Computed values

At the DFT-HSE06 level, Si on Y's site in YAG (Y3Al5O12) (Ia-3d) (remark: a further charge may be stable; this method missed its lab check) shows a highest stable charge state of 1 e and a lower end of the stable charge-state range of -1 e.
According to r2SCAN + a Boltzmann size-effect model, YAu2 (I4/mmm) ((110) top surface, current in that plane and perpendicular to [1-11], single crystal with fully diffuse surfaces) (remark: not checked against measurements; its bulk resistivity comes from a calculation that missed its lab check) has a thin-film resistivity at 295 K and 5 nm thickness of 28.6 μΩ cm, a thin-film resistivity at 295 K and 10 nm thickness of 20.1 μΩ cm and a thin-film resistivity at 295 K and 20 nm thickness of 15.5 μΩ cm.
At the r2SCAN+rVV10//rev-vdW-DF2 level, SiH(CH3)3* → Si(CH3)3* + H* on Ir(111) already carrying 11.6 × 10¹⁴ F adatoms/cm² (1.03 nm² surface supercell) (remark: the same calculation in rev-vdW-DF2 missed its lab check on clean surfaces' barriers; any barrier to entering the layer is left out; the top lies below the separated reactants or products) shows an apparent activation barrier, referenced to the gas-phase reactant of -2.78 eV.
According to ωB97M-V//ωB97X-D3(BJ), gaseous CoCl2(NCMe)⁺ (quintet, cation of: (acetonitrile)dichlorocobalt) (remark: the triplet is spin-contaminated, so the true gap may differ much) has a ΔE_elec(triplet − quintet) of 0.36 eV.
According to r2SCAN+rVV10, the etch step Cl2(g) → Cl (on 1 Hf and 1 O) + Cl (on 1 Hf) (Cl2 breaking its Cl-Cl bond) on bare amorphous HfO2 (1.19 nm² cell) (remark: not checked against measurements; one patch of a glass that a learned potential made) has an Ea from the adsorbed state of 0.05 eV, a transition state energy with respect to the separated reactants of -0.77 eV and a backward reaction barrier of 0.81 eV.
At the rev-vdW-DF2//PBE0-D3(BJ) level, the gas-phase reaction Rh(acac)(cod) → Rh(acac) + cod (acac: acetylacetonate, cod: 1,5-cyclooctadiene) (remark: not checked against measurements; a ground state's spin is unsure) shows a reaction enthalpy at 298 K of 380.1 kJ/mol.
At the DFT-r2SCAN level, a Ga atom (bonded to 5 O; 3.79 Å from the defect) at interstitial H (charge -1; as H on metal; nearest metals Ga at 1.5 Å, Ga at 2.3 Å, Ga at 3.0 Å, Ga at 3.4 Å and Ga at 3.5 Å) in amorphous Ga2O3 (remark: not checked against measurements; a learned potential made the glass; usually not the lowest form at this charge; includes a lasting rearrangement of the glass; without the cell's charged background, about 0.2 eV higher per unit of positive charge; with the core hole its sign may differ) shows an initial-state Ga 1s core-level binding energy shift relative to the Ga average in the defect-free film of -0.10 eV and an initial-state Ga 1s core-level shift (CLS) from the same atom's binding energy in the pristine structure of -0.18 eV.
At the harmonic transition-state theory on rev-vdW-DF2 level, cyclo[C(CHCH2)CHCHCHCH]* → cyclo[C(CHCH)CHCHCHCH]* + H* on Ru(0001) (remark: this method missed its lab check on barriers) shows a log10 of the forward rate constant in s⁻¹ at 200 °C of 9.7, a log10 of the forward rate constant in s⁻¹ at 300 °C of 10.3, a log10 of the forward rate constant in s⁻¹ at 400 °C of 10.7 and a log10 of the reverse rate constant in s⁻¹ at 300 °C, per site at unit coverages of 7.7.
According to DFT-HSE06, Co on Al's site in ScAl7N8 (Cm) (an ordered alloy, on the 2a site with 4 N neighbours at a mean 1.91 Å) (remark: this method missed its lab check on levels) has a spectral width of the emission at T = 300 K (e⁻ capture, initial q = 0) of 0.58 eV.
According to PBEsol + defect scattering theory, off-center C on Mo's site in Mo5Si3 (I4/mcm) (the 16k Mo site) (remark: not checked against measurements) has a direction-averaged residual resistivity per atomic percent in the dilute limit of 47.7 μΩ cm per at.%.
At the DFT-PBEsol level, wurtzite AlN doped with 16.7% In on the cation sites ((0001) growth plane, -1% biaxial strain, disorder represented by a single quasi-random Al40In8N48 supercell) (remark: not checked against measurements) shows a longitudinal acoustic velocity along c (open circuit) of 9.51 km/s.
At the transition-state theory on rev-vdW-DF2 on r2SCAN+rVV10 geometries level, one CO2 molecule in organosilicate glass (SiCOH) with 25% of the bridging O atoms replaced by CH2 (Si32C16O48H32 supercell) (remark: not checked against measurements; the glass is a bond-switching model; may hold only below about 10^4 Pa; uncertain by an order of magnitude or more; a real film may be far more permeable; in some cells a lower path may be missing) shows a log10 of the permeability coefficient in mol/(m·s·Pa) at infinite dilution and 25 °C, median over 5 simulation cells of -25.7.
At the PBEsol ΔSCF on r2SCAN+rVV10 geometries level, a Si atom (in C5H16NSi, which has no bond to the surface; bonded to 3 C and N) of reacted SiMe3(NMe2) (turned into C5H16NSi (with H from the slab, with no bond to the surface)) on hydroxyl-covered anatase TiO2(001) with a terminal OH density of 4.7 × 10¹⁴ cm⁻² (coverage = 0.78/nm2) (remark: not checked against measurements; the real surface's full reconstruction is left out; other products may be lower) shows a Si 2p3/2 binding energy shift with respect to Si bound to one N and 3 C in gaseous (dimethylamino)trimethylsilane of 1.42 eV.
At the transition-state theory on rev-vdW-DF2//r2SCAN+rVV10 level, tetrakis(dimethylamido)hafnium adsorbed on a full inhibitor layer of ethanol (bound by EtOH → C2H5O* + ½ H2; 5.4 per nm²), less one molecule per cell, on clean Co(0001) (1.47 nm² slab cell, gas phase at 10 Pa) (remark: not checked against measurements; the reference layer relaxed to a lower form; with estimated vibrations) shows a log10(θ) at adsorption-desorption equilibrium for the intact molecule, 250 °C, reactions ignored of -10.8.
According to PBE0-D3(BJ)//ωB97X-D3(BJ), the gas-phase dissociative ionization e⁻ + WO2(NMe2)2 → WO2(NMe2) + NMe2⁺ + 2 e⁻ (remark: not checked against measurements; a ground state's spin is unsure; the ion is taken intact, though it has a lower isomer) has a reaction threshold energy from thermochemistry at 0 K of 12.46 eV.
At the scalar-relativistic MP2 level, an isolated system of one neutral rhodium atom and one neutral palladium atom (state: lowest found, energy reference: free atoms) (remark: not checked against measurements) shows an interaction potential at an internuclear distance of 0.4 Å of 5650.1 eV, an interaction potential at an internuclear distance of 0.6 Å of 1693.6 eV, an interaction potential at an internuclear distance of 0.7 Å of 976.8 eV, an interaction potential at an internuclear distance of 0.8 Å of 560.3 eV, an interaction potential at an internuclear distance of 0.9 Å of 330.3 eV and an interaction potential at an internuclear distance of 1 Å of 200.6 eV.